First-principles data

## amorphous HfO2 with 6.7 OH per nm², reaction [C4H9S]* + Ru(EtCp)2 → EtCp* + [C4H9S]Ru(EtCp) (Ru(EtCp)2 = bis(ethylcyclopentadienyl)ruthenium) at a full inhibitor layer of butanethiol (bound by BuSH + OH* → C4H9S* + H2O; 3.3 per nm²), less one molecule per cell,, 1.19 nm² cell, gas at 10 Pa
transition-state theory on r2SCAN+rVV10 results
remark: not checked against measurements; a lower path may exist; from a constrained structure, not a true saddle; one patch of a glass that a learned potential made; the constraint may raise the top; the true top may be higher; with estimated vibrations
log10 of the prefactor of the reaction from the adsorbed state in s⁻¹ (250 °C): 12.5
log10 of the rate constant of the reaction from the adsorbed state in s⁻¹ (250 °C): -24.6

## pristine W(110), reaction Hf(NMe2)4 → Hf(NMe2)3* + NMe2* (Hf(NMe2)4 = tetrakis(dimethylamido)hafnium) at a full inhibitor layer of isopropanol (bound by iPrOH → C3H7O* + ½ H2; 4.0 per nm²), less one molecule per cell,, 1.48 nm² cell, gas at 10 Pa
transition-state theory on r2SCAN+rVV10 results
remark: not checked against measurements; the inhibitors move aside, over an unknown barrier; with estimated vibrations
log10 of the prefactor of the reaction from the adsorbed state in s⁻¹ (250 °C): 8.2
log10 of the rate constant of the reaction from the adsorbed state in s⁻¹ (250 °C): -5.2

## amorphous TiO2 with 4.1 OH per nm², reaction HfCp(NMe2)3 → Hf(C5H5)(NMe2)2* + NMe2* (HfCp(NMe2)3 = (cyclopentadienyl)tris(dimethylamido)hafnium), 1.46 nm² cell, gas at 10 Pa
transition-state theory on r2SCAN+rVV10 results
remark: this method missed its lab check on sticking probabilities; a higher saddle may lie on the way; one patch of a glass that a learned potential made; the adsorbed molecule has a nearly broken bond; with estimated vibrations
log10 of the prefactor of the reaction from the adsorbed state in s⁻¹ (250 °C): 13.1
log10 of the rate constant of the reaction from the adsorbed state in s⁻¹ (250 °C): 11.1

## TiN(100) (clean surface), reaction [C2H3O2]* + Mo(NMe2)4 → NMe2* + [C2H3O2]Mo(NMe2)3* (Mo(NMe2)4 = tetrakis(dimethylamido)molybdenum) at a full inhibitor layer of acetic acid (bound by AcOH → C2H3O2* + ½ H2; 5.6 per nm²), 1.78 nm² cell, gas at 10 Pa
transition-state theory on r2SCAN+rVV10 results
remark: not checked against measurements; from a constrained structure, not a true saddle; its electronic state is in doubt; with estimated vibrations
log10 of the prefactor of the reaction from the adsorbed state in s⁻¹ (250 °C): 8.0
log10 of the rate constant of the reaction from the adsorbed state in s⁻¹ (250 °C): -24.7

## amorphous Si₃N₄ with 4.3×10¹⁴ cm⁻² NH₂ and 4.3×10¹⁴ cm⁻² NH, reaction [C5H7O2]* + Hf(OiPr)4 → OiPr* + [C5H7O2]Hf(OiPr)3 (Hf(OiPr)4 = tetraisopropoxohafnium) at a full inhibitor layer of acetylacetone (enol) (bound by Hacac + NH2* → C5H7O2* + NH3; 3.4 per nm²), less one molecule per cell,, 1.16 nm² cell, gas at 10 Pa
transition-state theory on r2SCAN+rVV10 results
remark: not checked against measurements; crowded by its periodic images; its edge-sharing tetrahedra may be unusually reactive; one patch of a glass that a learned potential made; the slab has a lower form; with estimated vibrations
log10 of the prefactor of the reaction from the adsorbed state in s⁻¹ (250 °C): 13.1
log10 of the rate constant of the reaction from the adsorbed state in s⁻¹ (250 °C): -16.2

## amorphous SiO₂ with 4.1 OH/nm², reaction [C2H3O2]* + Ru(chd)(CO)3 → [C2H3O2]Ru(chd)(CO)2* + CO (Ru(chd)(CO)3 = tricarbonyl(1,3-cyclohexadiene)ruthenium) at a full inhibitor layer of acetic acid (bound by AcOH + OH* → C2H3O2* + H2O; 3.4 per nm²), less one molecule per cell,, 1.45 nm² cell, gas at 10 Pa
transition-state theory on r2SCAN+rVV10 results
remark: not checked against measurements; from a constrained structure, not a true saddle; one patch of a glass that a learned potential made; the slab has a lower form; with estimated vibrations
log10 of the prefactor of the reaction from the adsorbed state in s⁻¹ (250 °C): 14.3
log10 of the rate constant of the reaction from the adsorbed state in s⁻¹ (250 °C): -2.6

## amorphous Al₂O₃ with 7.2 OH/nm², reaction RuCp2 → Ru(C5H5)* + C5H5* (RuCp2 = bis(cyclopentadienyl)ruthenium), 1.11 nm² cell, gas at 10 Pa
transition-state theory on r2SCAN+rVV10 results
remark: this method missed its lab check on sticking probabilities; a higher saddle may lie on the way; one patch of a glass that a learned potential made; the saddle covers only part of the step; the saddle may be that of another motion; the slab has a lower form; with estimated vibrations
log10 of the prefactor of the reaction from the adsorbed state in s⁻¹ (250 °C): 11.8
log10 of the rate constant of the reaction from the adsorbed state in s⁻¹ (250 °C): -20.1

## pristine Ru(0001), reaction SiMe3Cl → SiMe3* + Cl* (SiMe3Cl = chlorotrimethylsilane), 1.01 nm² cell, gas at 10 Pa
transition-state theory on r2SCAN+rVV10 results
remark: this method missed its lab check on sticking probabilities; with estimated vibrations
log10 of the prefactor of the reaction from the adsorbed state in s⁻¹ (250 °C): 12.0
log10 of the rate constant of the reaction from the adsorbed state in s⁻¹ (250 °C): 6.6

## bare Cu(111), reaction [C2H3O2]* + MoCl5 → Cl* + [C2H3O2]MoCl4* at a full inhibitor layer of acetic acid (bound by AcOH → C2H3O2* + ½ H2; 6.7 per nm²), 1.48 nm² cell, gas at 10 Pa
transition-state theory on r2SCAN+rVV10 results
remark: not checked against measurements; a higher saddle may lie on the way; an unconfirmed saddle; the adsorbed precursor is ionized, so this holds only at about one per cell; with estimated vibrations
log10 of the prefactor of the reaction from the adsorbed state in s⁻¹ (400 °C): 12.4
log10 of the rate constant of the reaction from the adsorbed state in s⁻¹ (400 °C): 4.2

## hydroxylated m-ZrO₂(1̄11) with 4.5 bridging OH/nm², reaction O-[C4H12NSi]* + MoO2Cl2 → O-MoOCl2(O[C4H12NSi])* at a full inhibitor layer of bis(dimethylamino)dimethylsilane (bound by SiMe2(NMe2)2 + H* → SiC4H12N* + C2H7N; 2.3 per nm²), less one molecule per cell,, 1.33 nm² cell, gas at 10 Pa
transition-state theory on r2SCAN+rVV10 results
remark: not checked against measurements; with estimated vibrations
log10 of the prefactor of the reaction from the adsorbed state in s⁻¹ (400 °C): 13.2
log10 of the rate constant of the reaction from the adsorbed state in s⁻¹ (400 °C): -11.4

## pristine Co(0001), reaction [C5H7O2]* + MoCl5 → Cl* + [C5H7O2]MoCl4* at a full inhibitor layer of acetylacetone (enol) (bound by Hacac → C5H7O2* + ½ H2; 2.7 per nm²), 1.47 nm² cell, gas at 10 Pa
transition-state theory on r2SCAN+rVV10 results
remark: not checked against measurements; each molecule is taken to wait as the bound ion; from a constrained structure, not a true saddle; the adsorbed precursor is ionized, so this holds only at about one per cell; the rate leaves out the wait in a deeper state, so may be far too fast; the top may be a constrained point on the way into the layer; with estimated vibrations
log10 of the prefactor of the reaction from the adsorbed state in s⁻¹ (400 °C): 12.5
log10 of the rate constant of the reaction from the adsorbed state in s⁻¹ (400 °C): -0.1

## pristine C54-TiSi₂(001), reaction Ru(tmm)(CO)3 → Ru(tmm)(CO)2* + CO* (Ru(tmm)(CO)3 = tricarbonyl(trimethylenemethane)ruthenium) at a full inhibitor layer of acetic acid (bound by AcOH → C2H3O2* + H*; 3.2 per nm²), less one molecule per cell,, 1.57 nm² cell, gas at 10 Pa
transition-state theory on r2SCAN+rVV10 results
remark: not checked against measurements; a spectator ligand has slipped on or left its metal; from a constrained structure, not a true saddle; the slab has a lower form; with estimated vibrations
log10 of the prefactor of the reaction from the adsorbed state in s⁻¹ (250 °C): 13.1
log10 of the rate constant of the reaction from the adsorbed state in s⁻¹ (250 °C): 7.5

## amorphous MoO₃, OH coverage 4.1 nm⁻² (native MoOx model), reaction Hf(NMe2)4 → Hf(NMe2)3* + NMe2* (Hf(NMe2)4 = tetrakis(dimethylamido)hafnium) at a full inhibitor layer of acetic acid (bound by AcOH + OH* → C2H3O2* + H2O; 4.1 per nm²), 1.46 nm² cell, gas at 10 Pa
transition-state theory on r2SCAN+rVV10 results
remark: not checked against measurements; a lower path may exist; from a constrained structure, not a true saddle; includes a rearrangement of the surface; one patch of a glass that a learned potential made; other bonds change too; the reference layer relaxed to a lower form; with estimated vibrations
log10 of the prefactor of the reaction from the adsorbed state in s⁻¹ (250 °C): 10.8
log10 of the rate constant of the reaction from the adsorbed state in s⁻¹ (250 °C): 5.2

## bare Mo(110), reaction tBuCOOH → C5H9O2* + H* (by C-H scission; tBuCOOH = pivalic acid), 1.12 nm² cell, gas at 10 Pa
transition-state theory on r2SCAN+rVV10 results
remark: this method missed its lab check on sticking probabilities; with estimated vibrations
log10 of the prefactor of the reaction from the adsorbed state in s⁻¹ (250 °C): 13.0
log10 of the rate constant of the reaction from the adsorbed state in s⁻¹ (250 °C): 5.4

## wurtzite CoO(0001) with 5.7 bridging OH per nm² (a model of cobalt's native oxide), reaction O-H* + Ru(EtCp)2 → O-Ru(EtCp)* + EtCpH (Ru(EtCp)2 = bis(ethylcyclopentadienyl)ruthenium) at a full inhibitor layer of acetylacetone (enol) (bound by Hacac + OH* → C5H7O2* + H2O; 2.8 per nm²), less one molecule per cell,, 1.40 nm² cell, gas at 10 Pa
transition-state theory on r2SCAN+rVV10 results
remark: not checked against measurements; an unconfirmed saddle; other bonds change too; with estimated vibrations
log10 of the prefactor of the reaction from the adsorbed state in s⁻¹ (250 °C): 13.3
log10 of the rate constant of the reaction from the adsorbed state in s⁻¹ (250 °C): -14.6

## Cu2O(100) with 5.6 bridging OH per nm² (a model of copper's native oxide), reaction O-H* + Ru(tmm)(CO)3 → O-Ru(CO)3(tmm·H)* (Ru(tmm)(CO)3 = tricarbonyl(trimethylenemethane)ruthenium) at a full inhibitor layer of ethanol (bound by EtOH + OH* → C2H5O* + H2O; 5.6 per nm²), less one molecule per cell,, 1.43 nm² cell, gas at 10 Pa
transition-state theory on r2SCAN+rVV10 results
remark: not checked against measurements; with estimated vibrations
log10 of the prefactor of the reaction from the adsorbed state in s⁻¹ (250 °C): 12.9
log10 of the rate constant of the reaction from the adsorbed state in s⁻¹ (250 °C): -4.9

## disordered RuO₂ layer on Ru(0001), with 3.8 OH per nm² (a model of ruthenium's native oxide), reaction Hacac → acac* + H* (by O-H scission; Hacac = acetylacetone (enol)), 1.57 nm² cell, gas at 10 Pa
transition-state theory on r2SCAN+rVV10 results
remark: this method missed its lab check on sticking probabilities; a lower path may exist; one patch of a glass that a learned potential made
log10 of the prefactor of the reaction from the adsorbed state in s⁻¹ (250 °C): 13.0
log10 of the rate constant of the reaction from the adsorbed state in s⁻¹ (250 °C): 9.7

## amorphous InGaZnO₄ with 6.9 OH/nm², reaction O-[C3H9Si]* + Hf(NMe2)4 → O-Hf(NMe2)3* + [C3H9Si]NMe2 (Hf(NMe2)4 = tetrakis(dimethylamido)hafnium) at a full inhibitor layer of (dimethylamino)trimethylsilane (bound by SiMe3(NMe2) + H* → SiC3H9* + C2H7N; 3.4 per nm²), 1.16 nm² cell, gas at 10 Pa
transition-state theory on r2SCAN+rVV10 results
remark: not checked against measurements; from a constrained structure, not a true saddle; one patch of a glass that a learned potential made; the slab has a lower form; with estimated vibrations
log10 of the prefactor of the reaction from the adsorbed state in s⁻¹ (250 °C): 9.6
log10 of the rate constant of the reaction from the adsorbed state in s⁻¹ (250 °C): -15.8

## amorphous WO₃, OH coverage 4.1 nm⁻² (native WOx model), reaction [C4H9O3P]H* + Ru(EtCp)2 → [C4H9O3P]Ru(EtCp)* + EtCpH (Ru(EtCp)2 = bis(ethylcyclopentadienyl)ruthenium) at a full inhibitor layer of butylphosphonic acid (bound by BuPO3H2 + OH* → PC4H10O3* + H2O; 1.4 per nm²), 1.46 nm² cell, gas at 10 Pa
transition-state theory on r2SCAN+rVV10 results
remark: not checked against measurements; its electronic state is in doubt; may be too low, as electrons probably enter the slab's coarsely sampled conduction band; one patch of a glass that a learned potential made; with estimated vibrations
log10 of the prefactor of the reaction from the adsorbed state in s⁻¹ (250 °C): 13.5
log10 of the rate constant of the reaction from the adsorbed state in s⁻¹ (250 °C): -11.1